{"compound": "orthorhombic TaSr4SbN2O6", "space_group": "Amm2", "method": "PBE0-1/3", "remark": "doubtful: it includes the strain energy of another functional's geometry", "alloy formation enthalpy from the Cmcm parent compounds Sr2TaNO3 and Sr2SbNO3 [meV per atom]": -29.71}